First-principles data

Task: estimate the DFT-r2SCAN result for Ac2BaO5Zn (I4/mcm).
Answer: electrons per atom (filled shells, Ac 5f) 0.5, band centre from the valence band top (filled shells, Ac 5f) -1.65 eV, electrons per atom (filled shells, O 2p) 5.0 and band centre from the valence band top (filled shells, O 2p) -1.56 eV